{"formula": "In6AlAs7", "sg": "Cm, No. 8", "case": "uniaxial strain ∥ [100]: +1.6%", "xc": "r2SCAN", "first-shell In bond distance (max.) [Å]": 2.665, "⟨ε⊥⟩ [%]": -0.528}
{"formula": "ordered Sc0.75In0.25N", "sg": "C2/m, No. 12", "case": "(100) biaxial strain, ε = -0.8%", "xc": "PBE", "first-shell In bond distance (max.) [Å]": 2.335, "perpendicular strain ε⊥ along the (100) normal [%]": 0.373}
{"formula": "ordered In0.5Al0.5As0.25Sb0.75", "sg": "Pmm2, No. 25", "case": "(100) biaxial strain, ε = -1.6%", "xc": "PBEsol", "first-shell In bond distance (max.) [Å]": 2.781, "perpendicular strain ε⊥ along the (100) normal [%]": 1.194}
{"formula": "In2GaSe2S", "sg": "Cm", "case": "+2.4% biaxial strain in the (100) plane", "xc": "PBE+D3(BJ)", "first-shell In bond distance (max.) [Å]": 2.775, "perpendicular strain ε⊥ along the (100) normal [%]": -1.503}
{"formula": "In3Se2S", "sg": "Cm, No. 8", "case": "(001) biaxial strain, ε = -1.5%", "xc": "PBE+D3(BJ)", "first-shell In bond distance (max.) [Å]": 2.791, "perpendicular strain ε⊥ along the (001) normal [%]": 1.132}
{"formula": "In7P3Sb4", "sg": "Imm2", "case": "-0.5% uniaxial strain along [100]", "xc": "PBE", "first-shell In bond distance (max.) [Å]": 2.832, "⟨ε⊥⟩ [%]": 0.152}
{"formula": "In2Ga2PSb3", "sg": "Amm2", "xc": "PBEsol", "first-shell In bond distance (max.) [Å]": 2.829}
{"formula": "InCu7O4", "sg": "C2/m", "case": "+1% uniaxial strain along [001]", "xc": "PBE", "first-shell In bond distance (max.) [Å]": 2.550, "⟨ε⊥⟩ [%]": -0.472}